{"compound": "pyrochlore La2Hf2O7", "space_group": "Fd-3m", "method": "PBE0@PBE", "theoretical lowest direct band-gap energy E_dir [eV]": 6.873}
{"compound": "hexagonal HfSiO4", "space_group": "#187", "system": "-4.5% biaxial strain parallel to (0001)", "method": "AM05", "electron band mass [m_0]": 0.70}
{"compound": "GeSe2", "space_group": "I-42d", "system": "+4.5% uniaxial strain along [001], other dimensions held", "experimental value": "unstrained GeSe2 (P21/c): band gap 2.5 eV (crystalline)", "method": "HSE06", "theoretical lowest direct band-gap energy E_dir [eV]": 2.537}
{"compound": "LiNaO2", "space_group": "P4/mmm", "method": "PBEsol", "mean density of states in a window of roughly ±0.2 eV centred on EF [states/eV per atom]": 2.013}